{"compound": "Ge(111) with a monolayer of H (one on each outermost Ge atom)", "system": "etch step (*Ge)3GeH + HBr(g) → (*Ge)2GeHBr + *GeH (HBr breaking the Ge-Ge back bond), 1.25 nm² cell", "method": "HSE06-D3(BJ)//r2SCAN+rVV10", "remark": "its k-points omit Γ, so the gap may be too wide", "calculated Eg of the thin slab before reaction, surface states included [eV]": 1.82, "slab valence band maximum (VBM) including surface states, relative to vacuum, before reaction [eV]": -4.86, "energy of the lowest unoccupied state of the initial slab, referenced to vacuum [eV]": -3.04, "calculated E_gap (thin slab, incl. surface states, TS) [eV]": 1.63, "calculated E_gap (thin slab, incl. surface states, products adsorbed) [eV]": 1.87}
{"compound": "GaN", "system": "point defect Pt_Ga, charge 0, spin 3/2, about C3v symmetry, nucleus: Ga with 4 N at 1.95 to 1.96 Å, 5.17 Å from the atom with the most spin", "method": "HSE06", "⁶⁹Ga quadrupole coupling constant [MHz]": 3.29, "η": 0.00, "Voronoi spin population of the atom [electrons]": 0.001, "l = 1 component of the spin population in the atom's PAW sphere [electrons]": -0.001}
{"compound": "a-InGaZnO₄ (low density, 4.75 g/cc)", "system": "O atom (bonded to 3 In at 2.11 to 2.26 Å), defect-free, quenched sample 1", "method": "LAK on r2SCAN geometries", "remark": "such values missed their lab check; a learned potential made the glass", "¹⁷O QCC (C_Q) [MHz]": 3.44}
{"compound": "a-Si₃N₄ with 4.3 NH₂/nm² and 4.3 NH/nm²", "system": "Mo(CO)6 adsorbed on a full inhibitor layer of butyltrihydroxysilane (bound by Si(nBu)(OH)3 + NH2* → SiC4H11O3* + NH3; 3.4 per nm²), 1.16 nm² cell", "method": "transition-state theory on optB88-vdW//r2SCAN+rVV10", "remark": "not checked against measurements; one patch of a glass that a learned potential made; the slab has a lower form; with estimated vibrations", "activation energy of non-dissociative desorption at 250 °C (Arrhenius) [eV]": 0.58, "decadic logarithm of the molecular desorption rate constant in s⁻¹ at 150 °C": 9.5, "decadic logarithm of the molecular desorption rate constant in s⁻¹ at 250 °C": 10.8, "decadic logarithm of the molecular desorption rate constant in s⁻¹ at 350 °C": 11.7}
{"compound": "Si", "system": "Sn_Si-v_Si, charge +1, spin 1/2, about C2h symmetry, nucleus: Si with 3 Si at 2.35 to 2.39 Å and 1 Sn at 2.87 Å, with the most spin, mean of 2 alike", "method": "DD-PBE0 on HSE06 geometries", "remark": "sensitive to the k-mesh", "Voronoi spin population of the atom [electrons]": 0.171}
{"compound": "pristine Mo(110)", "system": "acetic acid adsorbed, 1.12 nm² cell", "method": "transition-state theory on rev-vdW-DF2//r2SCAN+rVV10", "remark": "this method missed its lab check on desorption; the adsorbed molecule has a nearly broken bond", "activation energy of non-dissociative desorption at 250 °C (Arrhenius) [eV]": 1.65, "decadic logarithm of the molecular desorption rate constant in s⁻¹ at 150 °C": -1.0, "decadic logarithm of the molecular desorption rate constant in s⁻¹ at 250 °C": 2.8, "decadic logarithm of the molecular desorption rate constant in s⁻¹ at 350 °C": 5.3, "decadic logarithm of the molecular desorption rate constant in s⁻¹ at 450 °C": 7.1}
{"compound": "P4mm BaTiO₃(001) ferroelectric capacitor with SrO-terminated SrMoO₃(001) top and bottom electrodes in short circuit", "system": "17 cation planes thick, ending in TiO2, cubic perovskite SrMoO3 strained to fit the film, abrupt single-domain model, at the interface that the polarization points away from", "method": "r2SCAN+rVV10", "remark": "not checked against measurements", "interfacial separation (outermost film cations to first electrode plane) [angstrom]": 1.94, "buckling Δz of the first electrode plane [angstrom]": 0.14, "area-normalized Bader charge of the adjacent half-electrode [e/nm²]": 2.07, "average Bader charge of the film's outermost O atoms [e]": -1.32, "maximum O–cation rumpling at the film's termination (positive for O outward) [angstrom]": 0.12}
{"compound": "clean gold (111) surface", "system": "ordered monolayer of the thiol C8H18S (R-SH → RS* + ½ H2, R = octyl), 5.49 molecules per nm², 2 per cell", "method": "r2SCAN+rVV10 on rev-vdW-DF2 geometries", "remark": "not checked against measurements; without the herringbone reconstruction", "work function of the surface without the monolayer [eV]": 5.28}
{"compound": "amorphous HfO₂ with a surface OH density of 6.7 nm⁻²", "system": "Cl atom (bonded to Mo, and to Hf of the surface; accepting an H bond from O) of intact adsorbed MoOCl4, coverage 0.84 per nm²", "method": "r2SCAN ΔSCF on r2SCAN+rVV10 geometries", "remark": "its lab check passed, but had no case like this; one small patch, and a learned potential made the glass; at best metastable, as a reacted form is lower; a bond of the surface opens", "Cl 2p3/2 BE (vs. E_vac of the adsorbate-free surface, one-point calibration to experiment) [eV]": 203.25}
{"compound": "single Mg atom on free-standing ML 1H-TaS₂ with one empty S column", "system": "at the transition state for passing through", "method": "rev-vdW-DF2", "energy required to deform the sheet [eV]": 2.79}
{"compound": "isolated system of one neutral scandium atom and one neutral tellurium atom", "system": "lowest electronic state found, spin-unrestricted", "method": "scalar-relativistic r2SCAN", "remark": "spin-contaminated, so the true ground state's may differ", "difference between the numbers of majority- and minority-spin electrons at 0.3 Å": 1, "difference between the numbers of majority- and minority-spin electrons at 1.4 Å": 1}
{"compound": "Ge-H bond breaking on germanium with H2O as the attacking species (Ge(GeH₃)₂F-H cluster, aq.)", "system": "3 further explicit waters, in pure water, associative path", "method": "ωB97M-V/SMD//B3LYP-D4", "remark": "this method missed its lab check; the change with temperature is unreliable; ωB97M-V's barriers for Ge and SiGe are far above those from measured etch rates", "maximum Gibbs energy rise from the reactants or any minimum to a later transition state at 80 °C [kJ/mol]": 150.3, "per-bond log10 TST rate (rate in s⁻¹) in water alone at T = 80 °C": -9.4, "maximum Gibbs energy rise from the reactants or any minimum to a later transition state at 160 °C [kJ/mol]": 164.5, "per-bond log10 TST rate (rate in s⁻¹) in water alone at T = 160 °C": -6.9}
{"compound": "reaction Rh(MeCp)* + O* → Rh* + cyclo[C(CH3)(O)CHCHCHCH]* on Rh(211)", "method": "harmonic transition-state theory on RPBE//rev-vdW-DF2", "remark": "the saddle is only one stage's, and another may be higher; a much lower path may exist; DFT didn't follow the whole path", "log10 of the forward rate constant in s⁻¹ at 200 °C, per site at unit coverages": -11.0, "log10 of the forward rate constant in s⁻¹ at 300 °C, per site at unit coverages": -6.8, "log10 of the forward rate constant in s⁻¹ at 400 °C, per site at unit coverages": -3.9, "log10 kb (s⁻¹ per site, unit coverages) at 300 °C": 5.2}
{"compound": "the reaction Ta(CH3)3Cl2* + SiCl3* → Ta(CH3)3Cl* + SiCl4* on Si-terminated TaSi2(10-12)", "method": "rev-vdW-DF2", "remark": "this method puts whole depositions too far uphill", "reaction energy for separately adsorbed reactants and products [eV]": 0.93}
{"compound": "gas-phase dissociative electron attachment e⁻ + InMeI2 → InMeI + I⁻", "method": "CCSD(T)//ωB97X-D3(BJ)", "remark": "not checked against measurements", "thermodynamic threshold (T = 0 K) [eV]": -0.14}
{"compound": "Co(CO)₃(NO)(a) → Co(CO)₃(a) + NO(a) at the Si-terminated CoSi₂(111) surface", "method": "harmonic transition-state theory on RPBE//rev-vdW-DF2", "remark": "the path may rise further; only an estimate, as no saddle converged", "log10 kb (s⁻¹ per site, unit coverages) at 300 °C": 1.7, "log₁₀ of the surface reaction probability per collision from the gas phase at 300 °C": -13.9}
{"compound": "bare NiSi(010), in the setting Pnma, whose b is the shortest axis", "system": "surface Si atom (bonded to H, 4 Ni and Si, and to Al of the adsorbate; 0.1 Å below the adsorbate-free surface's top heavy atom) beside intact adsorbed AlH3(NMe3), coverage 0.89 per nm²", "method": "r2SCAN+rVV10", "remark": "the thin slab distorts; the surface is metastable, as it has a lower form; at best metastable, as a reacted form is lower", "length of the Si–H bond [angstrom]": 1.64, "shortest Si–Ni bond length [angstrom]": 2.23, "max. Si-Ni bond distance [angstrom]": 2.62, "Si-Si bond distance [angstrom]": 2.44, "Si–Al bond length to the adsorbate [angstrom]": 2.65}
{"compound": "AlMe3 adsorbed on hydroxylated α-Al2O3(1-102), with 4.1 terminal OH and 4.1 bridging OH per nm²", "system": "coverage 0.82 per nm², intact", "method": "r2SCAN+rVV10", "remark": "at best metastable, as a reacted form is lower in r2SCAN+rVV10", "adsorbate net charge from Bader analysis [e]": 0.03, "vacuum level shift upon adsorption [eV]": 0.50}
{"compound": "gas-phase dissociative ionization e⁻ + GaMeI2 → GaI2 + CH3⁺ + 2 e⁻", "method": "B2GP-PLYP-D3(BJ)//ωB97X-D3(BJ)", "remark": "not checked against measurements", "thermodynamic threshold (T = 0 K) [eV]": 12.69}
{"compound": "gas-phase reaction Mo(vinyl)F5 → MoF5 + vinyl", "method": "PBE0-D3(BJ)", "R(Mo-C_LG) in the reactant, LG = leaving group [angstrom]": 2.103, "cumulative Wiberg-Mayer bond order of the leaving ligand to the remaining fragment": 0.88, "relaxed force constant of the dissociating bond [N/m]": 210, "q_Bader(LG), reactant (LG = leaving group) [e]": -0.09, "unrelaxed electronic dissociation energy [kJ/mol]": 252}
{"compound": "amorphous In-Ga-Zn oxide (In:Ga:Zn = 1:1:4)", "system": "O atom (bonded to 1 Ga and 3 Zn; 3.87 Å from the defect) at an O vacancy holding two H (charge +2; as one H on metal and a hydroxyl; the missing O was bonded to 2 Ga and 1 Zn; nearest metals Ga at 1.8 Å, Zn at 1.9 Å, Ga at 2.0 Å, Ga at 3.2 Å and Ga at 3.4 Å)", "method": "LAK on r2SCAN geometries", "remark": "such values missed their lab check; a learned potential made the glass", "¹⁷O QCC (C_Q) [MHz]": 1.67}
{"compound": "alpha-quartz SiO₂", "space_group": "P3₂21", "system": "S_O-v_O, net spin 1 μB at charge -1 and 0 μB at charge -2, in a metastable form at charge -2", "method": "HSE06", "remark": "the same atoms are lower as another defect; one charge would lose its carrier to a band", "(−2/−1) charge transition level above the VBM [eV]": 7.87, "(−2/−1) charge transition level below the CBM [eV]": -0.04}
{"compound": "SiF₄ adsorbed on the silicon-terminated (021) face of the C49 polymorph of TiSi₂ (a axis shortest, b axis longest)", "method": "optB88-vdW//rev-vdW-DF2", "remark": "the same calculation in rev-vdW-DF2 missed its lab check on binding energies", "harmonic ΔG_ads at 200 °C, 10 Pa [eV]": 0.81, "harmonic ΔG_ads at 300 °C, 10 Pa [eV]": 1.02, "harmonic ΔG_ads at 400 °C, 10 Pa [eV]": 1.22}
{"compound": "an isolated pair of neutral Sr and Sb atoms", "system": "lowest electronic state found, classical scattering by the repulsive part of the potential, by centre-of-mass energy", "method": "scalar-relativistic LDA", "remark": "not checked against measurements", "MTCS at 100 eV [Å²]": 5.48, "MTCS at 300 eV [Å²]": 3.36, "MTCS at 1000 eV [Å²]": 1.85, "MTCS at 3000 eV [Å²]": 0.974}